Calculated properties

BLYP run on 3C-metallic silver finished: density of states within about 0.2 eV of the Fermi energy = 0.284 states/eV per atom, mean Fermi velocity ⟨vF⟩ = 13.90 10⁵ m/s, isotropic shear modulus μ (Hill approximation) = 17.23 GPa, Young's modulus (Voigt–Reuss–Hill average) = 47.68 GPa, single-crystal elastic constant C11 = 81.47 GPa, single-crystal elastic constant C12 = 61.70 GPa; vs expt.: shear modulus 28 GPa (fcc), Young's modulus 78 GPa, C11 124 GPa (A1, single crystal, 298 K, adiabatic), C12 89.7 GPa (single crystal, 293 K, isothermal)